Calculated properties

Q: What does PBEsol (partly with r2SCAN force constants) + T-matrix and Boltzmann transport give for C-site Mn in 4H-SiC (No. 186) (4H, C(k) site, charge state +1, 2 unpaired electrons, off-center Mn resembling an interstitial-vacancy pair, free-carrier scattering neglected, defect concentration 1×10²⁰ cm⁻³, directionally averaged) (remark: the same calculation in r2SCAN missed its lab check on dopants that give free carriers; the defect's scattering is probably a little low; leaves out scattering by the defect's spin or reorientation; from a small supercell, whose images affect the defect strongly)?
A: The LTC at 300 K with the defect modelled solely by changes in interatomic force constants is 178 W/mK.

Task: estimate the r2SCAN + T-matrix and Boltzmann transport result for Mn on Ga's site in α-Ga2O3 (R-3c) (charge +1, 3 unpaired electrons, no free-carrier scattering, 1e20 defects/cm³) (remark: this method missed its lab check on dopants that give free carriers; the defect's scattering is probably a little low; leaves out scattering by the defect's spin or reorientation).
Answer: phonon thermal conductivity normal to the c-axis at 300 K 15.5 W/mK and lattice thermal conductivity along the c axis at 300 K 16.4 W/mK

Q: What does r2SCAN + T-matrix and Boltzmann transport give for Zn-site Co in B4 ZnO (charge q = 0, 2S = 3, n_def = 1×10²⁰ cm⁻³, direction-averaged) (remark: this method missed its lab check; leaves out scattering by the defect's spin or reorientation; the change in the bonds probably reaches beyond the atoms calculated)?
A: The lattice thermal conductivity κL at 300 K in the mass-only approximation for defect scattering is 47.9 W/mK and the LTC at 300 K with the defect modelled solely by changes in interatomic force constants is 47.7 W/mK.

Task: estimate the HSE06 (partly with r2SCAN force constants) + T-matrix and Boltzmann transport result for O-site B in B1 MgO (charge q = 0, 2S = 3, n_def = 1×10²⁰ cm⁻³) (remark: the same calculation in r2SCAN missed its lab check; leaves out scattering by the defect's spin or reorientation).
Answer: lattice thermal conductivity κL at 300 K in the mass-only approximation for defect scattering 54.5 W/mK and LTC at 300 K with the defect modelled solely by changes in interatomic force constants 46.9 W/mK

Q: What does PBEsol (partly with r2SCAN force constants) + T-matrix and Boltzmann transport give for interstitial Ni in bixbyite In2O3 (Ia-3) (charge +4, no free-carrier scattering) (remark: the same calculation in r2SCAN missed its lab check on dopants that give free carriers; the defect's scattering is probably a little low; rough, as it's largely extrapolated to long waves)?
A: The lattice part of the thermal conductivity at 300 K with 1 × 10²¹ defects per cm³ is 3.31 W/mK.

Q: What does PBEsol (partly with r2SCAN force constants) + T-matrix and Boltzmann transport give for interstitial B in ZnInGaO4 (R3m) (ordered model, charge +3, no free-carrier scattering, 1e20 defects/cm³, averaged over directions) (remark: the same calculation in r2SCAN missed its lab check on dopants that give free carriers; the defect's scattering is probably a little low; the real, disordered material conducts heat much less well)?
A: The lattice contribution to thermal conductivity at 300 K including boundary scattering with Lb = 20 nm is 3.96 W/mK, the lattice contribution to thermal conductivity at 300 K including boundary scattering with Lb = 100 nm is 5.72 W/mK and the lattice contribution to thermal conductivity at 300 K including boundary scattering with Lb = 1000 nm is 8.44 W/mK.

Task: estimate the r2SCAN + T-matrix and Boltzmann transport result for a substitutional W dopant in diamond (C) (off-centre W configuration, q = +2, n_def = 1 × 10^20 cm^-3, phonon–electron scattering omitted) (remark: this method missed its lab check on dopants that give free carriers).
Answer: lattice thermal conductivity κL at 300 K in the mass-only approximation for defect scattering 494 W/mK and LTC at 300 K with the defect modelled solely by changes in interatomic force constants 731 W/mK

Task: estimate the HSE06 (partly with r2SCAN force constants) + T-matrix and Boltzmann transport result for Sn-site Be in rutile SnO2 (-2 charge state, Be relaxed off-center, excluding scattering by free carriers, orientationally averaged) (remark: the same calculation in r2SCAN missed its lab check on dopants that give free carriers; the defect's scattering is probably a little low).
Answer: lattice heat conductivity for 1 × 10¹⁷ defects per cubic centimetre at 300 K 47.7 W/mK, κL at 300 K with 1 × 10¹⁸ defects/cm³ 47.3 W/mK, phonon thermal conductivity at 300 K and a defect density of 1 × 10¹⁹ cm⁻³ 43.7 W/mK, kph (300 K, defect conc. 1e20 cm⁻³) 28.4 W/mK and lattice part of the thermal conductivity at 300 K with 1 × 10²¹ defects per cm³ 11.3 W/mK